DFT results

Calculations on TiSnPtS₄Se₂ in No. 8 with MS-PBEl (remark: doubtful: it includes the strain energy of another functional's geometry) yield an energy of mixing from Sn2PtS4Se2 and Ti2PtS4Se2 in the Cm structure of 14.56 meV/atom.